First-principles data

* slab model of the monoclinic HfO2 (-111) surface (P21/c, free-standing, 5 cation layers), NH3 adsorbed on both faces, 3 per 44 Å² on each: r2SCAN+rVV10 (remark: not checked against measurements; sensitive to the arrangement of H; the k-mesh can miss a band edge) χ (bulk CBM, two-surface average) -0.08 eV
* substrate-free Hf0.5Zr0.5O2 film 3 cation layers thick, cut parallel to the (101) plane of the tetragonal P42/nmc crystal, orientation given in the axes of a 3.6 × 3.6 × 5.2 Å cell, Hf planes alternating with Zr planes, 4 H2O per surface, in-plane cell area 45 Å²: r2SCAN+rVV10 (remark: not checked against measurements; it may have no barrier to the lower form; sensitive to the arrangement of H; only metastable; the k-mesh can miss a band edge) bulk-referenced EA on the higher-vacuum-level side of the slab 1.04 eV, electron affinity E_vac − EC (bulk EC, lower of the two faces' vacuum levels) 1.01 eV
* substrate-free ZrO2 film 6 cation layers thick, cut parallel to the (010) plane of the antipolar Pbca crystal, Miller indices referred to a 10.1 × 5.3 × 5.1 Å cell, NH substituted for O, 2 per 51 Å² surface cell on each side: one-shot HSE06 on r2SCAN+rVV10 orbitals and geometries (remark: not checked against measurements; sensitive to the arrangement of H; the k-mesh can miss a band edge) χ (bulk CBM, two-surface average) 2.63 eV
* self-supporting (100)-cut sheet of tetragonal anatase (I41/amd) TiO2 made up of 9 layers of cations, without adsorbed species: one-shot HSE06 on r2SCAN+rVV10 orbitals and geometries (remark: not checked against measurements; one-shot gaps come out too wide in this compound; the k-mesh can miss a band edge) χ (bulk CBM, two-surface average) 4.08 eV